Simulation summary

Formula  Symmetry  Method  Result
PtS3Se5Sn3  No. 156  B3LYP  calculated smallest direct gap 1.901 eV
Ag2CdSiSe4  I-42m  DFT (PBEsol)  volume 25 Å³ per atom
Li4CuAsBrCl  Imm2  PET-OMat-S (machine-learned potential)  energy of formation -1.0 eV per atom
NbRu7  No. 42  PET-MAD-S 1.6 (machine-learned potential)  volume 14 Å³ per atom
Al4Ge3P4Si  No. 8  DFT (r2SCAN)  calculated smallest direct gap 1.055 eV
Au6NbS8Ta  No. 115  AM05  energy of formation -0.3 eV per atom
Fe3RuAl8  Immm  DFT (LDA)  energy of mixing from RuAl2 and FeAl2 in the I4/mmm structure 13.72 meV/atom
CdZr2N  R-3m  DFT (r2SCAN)  volume 17 Å³ per atom